HfSn3O8 (space group Cmmm) (at 3 GPa) was studied in HSE06@PBE, where its calculated Eg equals 2.6 eV.
B2 CoAl (space group Pm-3m, No. 221) was studied in optB88-vdW, where its calculated Eg equals 0.0 eV. In experiments on it, the band gap is 0 eV (metallic, no gap).
Within rev-vdW-DF2, trigonal GeSiCSn (space group P3m1, No. 156) (at 2 gigapascals) is found to have a calculated Eg of 0.0 eV.
Within r²SCAN, PbVO3 (space group P4mm) (+1.5% biaxial strain in the (001) plane) is found to have a calculated Eg of 1.0 eV.